Computed values

When the (100) surface of LaYBC<sub>2</sub> in I4mm, No. 107 (11.2 Å film) is calculated with HSE12, the theoretical band-gap energy is 0.0 eV.
We ran HSE06 hybrid DFT on the (11-20) surface of magnesium hexafluorostannate (MgSnF<sub>6</sub>) in R-3, No. 148 (5.3 Å film) (remark: doubtful: the cells may differ in a second way, such as a distortion that only some of them made, so their differences needn't come from the stated change) and found that its theoretical band-gap energy is 7.6 eV.
When a (100)-oriented film of Na<sub>3</sub>CrO<sub>4</sub> (about 10 Å thick (on the ordered crystal's own axes), with Se for the outermost O) is calculated with MS-B86bl (remark: doubtful: so small a gap may close between the k-points), the theoretical band-gap energy is 0.0 eV.
When HfRh3Ge2 in P63/mmc is calculated with HSE06 hybrid DFT, the theoretical band-gap energy is 0.0 eV.
When Pb<sub>4</sub>CdS<sub>3</sub>Se<sub>2</sub> in I4mm, No. 107 is calculated with DFT-LDA (remark: doubtful: the gap is so narrow that the bands may be crossed or inverted), the theoretical band-gap energy is 0.1 eV.
When the (11-20) surface of RbNbCl6 in R-3 (9.4 Å film) is calculated with HSE06 hybrid DFT, the theoretical band-gap energy is 3.6 eV.
We ran DFT-LDA on the (100) surface of Ag7Cu in Cmmm (15.5 Å film) and found that its theoretical band-gap energy is 0.0 eV.
When the (11-20) surface of MgCdHg<sub>2</sub>Te<sub>4</sub> in R3m, No. 160 (11.5 Å film) is calculated with HSE06 hybrid DFT, the theoretical band-gap energy is 1.6 eV.